Calculated properties

Compound & Space group & Theory & Result \\
\hline
Fe₂Pd₆B & Fm3̄m, #225 & r2SCAN & shear elastic modulus 57.3 GPa; Young's modulus (Y) 155 GPa; Poisson's ratio ν 0.35; crystallographic density Dx 10.1 g/cm^3; modulus of hydrostatic compression 178 GPa; universal anisotropic index 0.02 \\
Ba₂RuCuN & P4/mmm, #123 & r²SCAN+rVV10 & ΔEf -0.25 eV/atom \\
BaCoAs2 & Fmm2 & r2SCAN & mean Bader basin volume V_Bader of Ba 26.8 Å^3; mean Bader basin volume V_Bader of Co 13.4 Å^3; mean Bader basin volume V_Bader of As 26.5 Å^3 \\
SrCeCuS₄ & P2₁/m, #11 & r2SCAN & saturation magnetisation μ_0M_s 0.013 T; spin polarisation at the Fermi level 0.0 % \\